InAu3Sn (Pmmn) / r2SCAN / E$_{form}$ -0.15 eV atom⁻¹
Mg$_{2}$CdS$_{2}$Se (Cmc2$_{1}$), (010) facet, 10.7 Å slab / MS0 (remark: doubtful: it includes the strain energy of another functional's geometry) / surface energy 0.51 J m⁻²
CoPtNi$_{2}$ (P4mm), (110) facet, 7.4 Å slab / r2SCAN (remark: doubtful: it includes the strain energy of another functional's geometry) / surface energy 2.20 J m⁻²
Y$_{5}$Ru$_{2}$Au (Fmmm) / vdW-DF3-opt1 / average DOS within approximately ±0.4 eV of the Fermi level 0.802 states/eV per atom
Cu$_{3}$NbS$_{2}$Te$_{2}$ (Cmm2), Se replacing S (SeS), 1 of 8 replaced / PBEsol / calculated maximum bandgap in the neighbourhood of the Fermi energy 0.950 eV / calculated highest occupied to lowest unoccupied eigenvalue gap 0.950 eV
TaCr$_{3}$S$_{8}$ (R$\bar{3}$m), neutral S vacancy (VS) (next to 3 Cr), cell size N$_{atoms}$ = 24 / HSE06 / total spin magnetic moment of the cell 16 μB / maximum spin magnetic moment on a single atom 2.897 μB
PtCu$_{3}$Zn (C2/m), (100) facet, 8.2 Å slab / rMS-RPBEl / average DOS within approximately ±0.2 eV of the Fermi level 0.358 states/eV per atom
CaPt$_{4}$Si$_{2}$ (P4$_{2}$/mnm), Hf replacing Ca (HfCa), 1 of 4 replaced / AM05 (remark: doubtful: it includes the strain energy of another functional's geometry) / energy of substitution 0.94 eV